Simulation summary

[DFT (r2SCAN)] Ta5Be2As (space group I4/mcm): shear modulus = 132 GPa, E-modulus = 328 GPa
[DFT (r2SCAN)] Cd2Sb2O7 (space group Imma), (110)-oriented surface: surface energy = 1.27 J/m^2
[r2SCAN, against HSE06's band edges] BaSrO2 (space group R-3m), native O interstitial (O_i): acceptor transition level relative to the valence band maximum = 2.53 eV, trap depth of the deepest defect level, relative to the nearest band edge = 1.47 eV
[G0W0@r2SCAN] cubic pyrochlore Sc2Ge2O7: calculated electronic energy gap E_g in the G0W0 approximation = 6.46 eV
[DFT (r2SCAN)] BaAl2Ti2O8 (space group P-3): net magnetization = 0.00 μB per atom
[hybrid DFT (HSE06)] Cd3(BO3)2 (space group P-1): calculated bandgap energy = 3.35 eV
[r2SCAN+rVV10] Sr3ZrO5 (space group I4/mcm): net magnetization = 0.00 μB per atom
[hybrid DFT (HSE06)] SrYCuTe3 (space group Cmcm): calculated bandgap energy = 1.22 eV
[hybrid DFT (HSE06)] Nd2SiS5 (space group P21/c) (remark: 4f levels left out): calculated E_g^dir = 3.48 eV, calculated E_g (with SOC) = 3.27 eV
[DD-RSH-CAM with spin-orbit coupling] Na3TlAg2O6 (space group C2/m): calculated bandgap energy = 2.72 eV
[DFT (r2SCAN)] Nb3Mo3AlSn (space group R3): heat of formation = -0.21 eV per atom
[r2SCAN+rVV10] Li4Sr3Si2N6 (space group C2/m), (001) surface: surface energy = 1.21 J/m^2